Computed values

Within DFT-PBEsol, TlIn2RbSe4 in P-6m2, No. 187 is found to have a directional harmonic mean hole mass ⟨1/mh*⟩⁻¹ of 0.687 m0, a G_VRH of 20.05 GPa, a polycrystalline Young's modulus (Hill) of 51.99 GPa, an elastic stiffness c11 of 70.22 GPa and an elastic stiffness c12 of 32.40 GPa.